First-principles data

compound; symmetry; case; functional; remark; result
Pt₈Ta; I4/mmm; -; BEEF-vdW; -; cell volume per atom 16.0 Å^3/atom
LiBa4TaNb2O12; I4/mmm; -; HSE06; -; theoretical band-gap energy 4.09 eV
AsBCaO₅; P3₁21; on the lattice of CaBPO5; LAK; doubtful; hole effective mass (harmonic mean over directions) 1.368 m₀
In2AlP3; Imm2; -; AM05; -; cell volume per atom 23.9 Å^3/atom
Al₂CCe₂Ru₂; C2/m; -1.5% uniaxial strain along [100], other dimensions held; PBEsol; -; magnetic moment 0.12 μB/atom
Cs₄O₄Ru; C2/m; -; r2SCAN; -; E_form -1.39 eV/atom
FeRh₂S₄; P-1; -; PET-OMat-S (machine-learned potential); -; bulk modulus B_0 69 GPa
MoNi₇; Fm-3m; -4.5% biaxial strain in the (001) plane, other dimensions held; r2SCAN; -; magnetic moment 0.25 μB/atom
GeMnSe₄; C2/m; -; rVV10; -; "near-Fermi-level density of states (DOS, window half-width ≈ 0.2 eV) 0.419 states/eV per atom; spin polarization near the Fermi level -9.20 %; Hill shear modulus 17.61 GPa; Young's modulus (Voigt–Reuss–Hill average) 46.46 GPa; largest on-site spin moment 2.758 Bohr magnetons; VRH Poisson's ratio 0.319"
Mn₂NbTe₄; C2/m; -; HSE06; -; theoretical band-gap energy 0.00 eV
Co₂In; P6₃/mmc; -; LAK; -; magnetic moment 1.17 μB/atom
Al₄Co₂Ir; R-3m; -; MACE-MPA-0 (machine-learned potential); -; lowest zone-centre optic mode frequency (negative when imaginary) 146.3 cm^-1
Al₄PtRh₃; R-3m; -; TM; -; E_form -1.01 eV/atom
Ti3Ir2Cu; P-3m1; -; PBEsol; -; E_form -0.63 eV/atom
Hf₂KLaO₆; Amm2; at 7.5 GPa; PBEsol; -; theoretical E_g (direct) 3.612 eV
Se₃Ta₂; P2₁/m; -1.5% biaxial strain in the (100) plane; PET-OMAD-S (machine-learned potential); -; "strain energy E_s 4.505 meV/atom; ⟨σ_∥⟩ (tension positive) -2.580 GPa"
Mg3ZnGe2Si2O12; P1; -; r2SCAN; -; CBM effective mass 0.42 m₀
In4BAs3Sb2; Cm; +1% biaxial strain in the (001) plane; PBEsol; -; cell volume per atom 27.3 Å^3/atom
C₇H₁₃ClN₂O₅; P2₁/c; +1.2% shear strain between [001] and [010]; r2SCAN+D3(BJ); doubtful: the cell may not be fully relaxed; theoretical E_g (direct) 4.756 eV
CaInVF6; P312; +2% uniaxial strain along [0001]; HSE06; -; "unit-cell edge length a 5.720 angstrom; c-axis lattice parameter 5.905 angstrom; theoretical density 3.174 g/cm3; average nearest-neighbour interatomic distance 2.087 angstrom; shortest V–neighbor distance in the first coordination shell 1.954 angstrom; longest V bond length in the first coordination shell 1.954 angstrom"
C₂₀H₁₀N₂; P-1; -; HSE06+D3(BJ); -; theoretical band-gap energy 1.54 eV
BaBi2HfO6; R3; -; r2SCAN; -; cell volume per atom 16.2 Å^3/atom
Ru2Co7Ni; P3m1; at 20 GPa; PBEsol; -; "unit-cell edge length a 2.482 angstrom; c-axis lattice parameter 19.38 angstrom; theoretical density 10.82 g/cm3; average nearest-neighbour interatomic distance 2.383 angstrom; average Ru-site bond length (12 nearest neighbors) 2.477 angstrom"
WV3P4; Pm; -; PBEsol+DMFT; -; "largest local d moment surviving at long times in the paramagnet 0.219 Bohr magnetons; largest instantaneous d-electron local moment 1.869 Bohr magnetons; QP mass enhancement 1.253"
Ti4CdC3; P63/mmc; -; r2SCAN; -; cell volume per atom 12.6 Å^3/atom
NdOI; P4/nmm; -; LDA+U; -; largest on-site spin moment 0.956 Bohr magnetons
CoCu; C2; -; WC; -; E_form 0.15 eV/atom
Ag₂Al₆MoNi; Amm2; -; PBEsol; -; near-Fermi-level density of states (DOS, window half-width ≈ 0.2 eV) 0.342 states/eV per atom
AuCaIrLa; Amm2; -; PET-OMat-S (machine-learned potential); without LO-TO splitting; highest phonon wavenumber at q = 0 (without LO–TO splitting) 185 cm^-1
BaRh₃Sn₂; P6/mmm; -; SevenNet-0 (machine-learned potential); -; "elastic stiffness coefficient c44 46.05 GPa; VRH Poisson's ratio 0.325; speed of sound (longitudinal, polycrystalline) 4.031 km/s; transverse acoustic velocity v_T in polycrystalline form 2.054 km/s; Debye temperature (elastic) 246.4 K"
Be₄FeSn; F-43m; -; B1WC; -; theoretical band-gap energy 1.09 eV
Pd2CuIn; P4/mmm; +1% biaxial strain in the (110) plane; r2SCAN; -; cell volume per atom 15.4 Å^3/atom